DFT results

Compound, Symmetry, Case, Functional, Remark, Result
Y3AgAuIn, I4/mmm, -, SevenNet-0 (machine-learned potential), -, formation energy -0.59 eV per atom
trigonal LaH2I, "P-3m1, No. 164", -, HSE06+D3, -, lowest optical phonon at the zone centre (negative if imaginary) 33.22 cm⁻¹
trigonal LiRhS2, "P-3m1, No. 164", +1.5% shear strain between [0001] and [1-100], r²SCAN+D3(BJ), -, energy relative to the unstrained cell 0.409 meV/atom; shear stress 0.568 GPa
orthorhombic CaMgNb2B8, "Immm, No. 71", -, r2SCAN, -, lowest optical phonon at the zone centre (negative if imaginary) 187.1 cm⁻¹
CdZn3Te2Se2, Amm2, -, PBEsol, -, formation energy -0.49 eV per atom
rhombohedral LiSc2NbO6, "R3, No. 146", "+4.5% biaxial strain in the (0001) plane, other dimensions held", PBEsol, -, lowest optical phonon at the zone centre (negative if imaginary) 125.8 cm⁻¹
monoclinic Nb2AlC, "Cm, No. 8", -, PET-MAD-S 1.6 (machine-learned potential), -, highest zone-centre vibration of the computed cell 623.9 cm⁻¹
ZrSe, P4/nmm, on the lattice of ZrS, PBEsol, without LO-TO splitting, highest zone-center phonon 277 cm⁻¹